[DFT (PBEsol)] Gd-doped wurtzite GaN with Gd on 50% of cation sites, σ = 0, Ga24Gd24N48 SQS (one configuration), lowest path found for P reversal of 48 f.u., no constraint on the path (remark: not checked against measurements): switching barrier E_b = 40.2 meV per formula unit